Simulation summary

DFT-HSE06 predicts that the (110) Ti2Nb2CN3 surface (space group P4/mmm) (t_film = 6.5 Å) has a work function Φ of 2.79 eV.